We ran r2SCAN on a CaCd2Si2I6F8(2-1-13) slab (space group No. 147) and found that its γ_surf is 0.1 J/m2. When Ba2Sr3O(O2)4 (space group No. 12) is calculated with r2SCAN, the shear modulus G is 44 GPa and the Young modulus is 110 GPa. We ran r2SCAN on BiCuBr4 (space group No. 2) and found that its formation energy is -0.7 eV per atom. We ran the study of doping limits (r2SCAN+rVV10, against HSE06's band edges) on chalcopyrite BeSiP2 and found that its lowest Fermi level attainable by p-type doping, referenced to the VBM is -0.01 eV and its n-type Fermi-level limit below E_C is -0.37 eV. We ran a search for hops corrected in HSE06 (with a learned potential, which alone relaxed some or all structures) on AgCdF3 (space group No. 62) (ion: F, by: vacancy, directions: 3) and found that its activation energy for fluorine migration in all three dimensions by the vacancy mechanism, calculated with HSE06 is 0.35 eV. We ran r2SCAN on CsNb16V9Cr12Si6Bi2 (space group No. 187) and found that its D_calc is 7.29 g/cc, its ΔE vs. competing phases is 109 meV/atom, its energy of cohesion is 4.99 eV per atom and its density of states at the Fermi level is 0.55 per eV per atom. When a K7Zn4InSe8(001) slab (space group No. 6) (another cut) is calculated with r2SCAN, the γ_surf is 0.2 J/m2. When Al7O9 (space group No. 11) is calculated with r2SCAN, the magnetic moment per atom is 0.0 μB per atom. We ran r2SCAN on Nb5Au2 (space group No. 139) and found that its magnetic moment per atom is 0.0 μB per atom. We ran PBEsol on the (0001) surface of LiCu3 (space group P63/mmc) and found that its γ_surf is 1.3 J/m2. We ran r2SCAN on a ZnGa2SiAs4(211) slab (space group No. 121) and found that its γ_surf is 0.8 J/m2. We ran a learned potential, on slabs that it relaxed and DFT didn't on Cu3Se2S (space group No. 194) and found that its Wulff-averaged surface energy from slabs optimized by a machine learning interatomic potential without DFT relaxation is 0.60 J/m2, its surface area share of the dominant form in the equilibrium morphology (slabs relaxed by ML potential, not DFT) is 33 %, its equilibrium morphology flatness from MLFF-optimised slabs without DFT re-optimisation is 1, its Wulff shape elongation (MLIP-relaxed slabs, no DFT relaxation) is 1.19 and its Wulff shape sphericity (MLIP-relaxed slabs, no DFT relaxation) is 0.95. We ran r2SCAN on the (11-23) surface of YZrOs4 (space group P63mc) and found that its γ_surf is 2.6 J/m2. When a BeAlCrO4(110) slab (space group No. 91) is calculated with r2SCAN, the E_vac − E_VBM is 5.3 eV. We ran r2SCAN on Cd2Zn2PSeSBr (space group No. 7) and found that its optical dielectric constant calculated with r2SCAN is 5.91. When ThMgAl44Si14 (space group No. 75) is calculated with r2SCAN, the volume is 16 Å^3/atom.